tetragonal CoIr4Ni2Pt in No. 115, 2/2 SL
functional: r2SCAN meta-GGA
E_form: 0.06 eV per atom

monoclinic GeMo2NbSiZr in No. 4, 2/2 SL
functional: HSE06 hybrid DFT
E_form: -0.61 eV per atom

orthorhombic Pb3S4Sn in No. 25
functional: r2SCAN meta-GGA
E_form: -0.61 eV per atom

orthorhombic CoFeSi in No. 62
functional: rVV10
remark: doubtful: it includes the strain energy of another functional's geometry
E_form: -0.29 eV per atom

tetragonal In4PbSnSr2Zn2 in No. 99, 1/1 SL
functional: PET-OMat-S (machine-learned potential)
E_form: -0.29 eV per atom

NiSnBi2 in P3m1
functional: WC
remark: doubtful: it includes the strain energy of another functional's geometry
E_form: 0.29 eV per atom

Mo2NiPt in Pmm2, 1 + 1 superlattice
functional: HSE06 hybrid DFT
E_form: -0.11 eV per atom

monoclinic Cd3S2Se in No. 9
functional: r2SCAN meta-GGA
E_form: -0.78 eV per atom

Cs2HfF4Br2 in C2/m
functional: WC
remark: doubtful: it includes the strain energy of another functional's geometry
E_form: -3.07 eV per atom

tetragonal ordered Hf0.5Ti0.5Fe4Zn in No. 115, 2/2 SL
functional: SevenNet-l3i5 (machine-learned potential)
E_form: -0.20 eV per atom

α-IrV in No. 65
functional: PET-OMat-S (machine-learned potential)
E_form: -0.52 eV per atom

NiPdAl in P4/mbm, 1 + 1 superlattice
functional: DFT-LDA
remark: doubtful: it includes the strain energy of another functional's geometry
E_form: -0.39 eV per atom

monoclinic ordered Ta0.5Nb0.5As2 in No. 13, 2/2 SL
functional: LAK
E_form: -0.47 eV per atom

cubic Cd3La in No. 225
functional: DFT (PBEsol)
E_form: -0.33 eV per atom

monoclinic ordered TaTeSe1.5S1.5 in No. 6, 1/1 SL
functional: PET-MAD-S 1.6 (machine-learned potential)
E_form: -0.57 eV per atom

YLuNi4Sb2 in P-6m2, 1 + 1 superlattice
functional: r2SCAN meta-GGA
E_form: -0.62 eV per atom